Simulation summary

* a-InGaZnO$_4$ (cooling rate 270 K/ps), O atom (bonded to 2 In, 1 Ga and 1 Zn at 1.98 to 2.34 Å), defect-free, quenched sample 6: HSE06 on r2SCAN geometries (remark: such values missed their lab check; a learned potential made the glass) quadrupole coupling C_Q of ¹⁷O 1.47 MHz
* a-InGaZnO (In:Ga:Zn = 1:3:2), O atom (bonded to 1 In, 2 Ga and 1 Zn at 1.88 to 2.19 Å), defect-free, quenched sample 3: r2SCAN (remark: such values missed their lab check; a learned potential made the glass) quadrupole coupling C_Q of ¹⁷O -2.32 MHz, field-gradient asymmetry η 0.40
* a-InGaZnO (In:Ga:Zn = 1:3:6), O atom (bonded to 1 Ga and 3 Zn; 2.64 Å from the defect) at an O vacancy holding one H (charge +1; as H on metal; the missing O was bonded to 2 Ga and 2 Zn; nearest metals Ga at 1.9 Å, Zn at 2.1 Å, Zn at 2.5 Å, Ga at 3.0 Å and Zn at 3.1 Å): HSE06 on r2SCAN geometries (remark: such values missed their lab check; a learned potential made the glass; the sign means little, as η is near 1) quadrupole coupling C_Q of ¹⁷O -3.20 MHz
* a-InGaZnO (In:Ga:Zn = 1:2:1), O atom (bonded to 3 Ga; 3.26 Å from the defect) at interstitial H (charge -1; as H on metal; nearest metals Zn at 1.6 Å, In at 2.2 Å, Ga at 2.2 Å, Ga at 3.3 Å and Zn at 3.6 Å): LAK on r2SCAN geometries (remark: such values missed their lab check; a learned potential made the glass; usually not the lowest form at this charge; includes a lasting rearrangement of the glass) quadrupole coupling C_Q of ¹⁷O 4.00 MHz
* a-InGaZnO (In:Ga:Zn = 3:1:2), O atom (bonded to 3 In and 1 Zn; 3.78 Å from the defect) at an O vacancy holding two H (charge +2; as one H on metal and a hydroxyl; the missing O was bonded to 2 In and 1 Ga; nearest metals Ga at 1.8 Å, In at 2.2 Å, In at 2.4 Å, Ga at 3.4 Å and Zn at 3.5 Å): HSE06 on r2SCAN geometries (remark: such values missed their lab check; a learned potential made the glass; the sign means little, as η is near 1) quadrupole coupling C_Q of ¹⁷O 1.47 MHz
* amorphous gallium-zinc oxide (1:1 Ga:Zn), O atom (bonded to 2 Ga and 2 Zn; to 1 Ga and 2 Zn without the defect; 3.69 Å from the defect) at an O vacancy (charge +2; the missing O was bonded to 1 Ga and 2 Zn; nearest metals Ga at 1.8 Å, Zn at 2.1 Å, Zn at 2.2 Å, Ga at 3.2 Å and Zn at 3.5 Å): r2SCAN (remark: such values missed their lab check; a learned potential made the glass) quadrupole coupling C_Q of ¹⁷O -3.88 MHz, field-gradient asymmetry η 0.86
* a-InGaZnO (In:Ga:Zn = 1:1:2), O atom (bonded to 2 In and 1 Ga; 3.98 Å from the defect) at an O vacancy holding two H (charge +2; as one H on metal and a hydroxyl; the missing O was bonded to 1 In and 3 Zn; nearest metals Zn at 2.0 Å, Zn at 2.0 Å, In at 2.1 Å, Zn at 2.4 Å and Zn at 3.6 Å): LAK on r2SCAN geometries (remark: such values missed their lab check; a learned potential made the glass) quadrupole coupling C_Q of ¹⁷O 4.55 MHz
* amorphous indium-zinc oxide (1:3 In:Zn), O atom (bonded to 2 In and 3 Zn; 2.70 Å from the defect) at an O vacancy (charge +2; the missing O was bonded to 2 In and 2 Zn; nearest metals In at 2.2 Å, Zn at 2.5 Å, Zn at 2.5 Å, In at 2.7 Å and In at 3.2 Å): r2SCAN (remark: such values missed their lab check; a learned potential made the glass) quadrupole coupling C_Q of ¹⁷O 1.63 MHz, field-gradient asymmetry η 0.60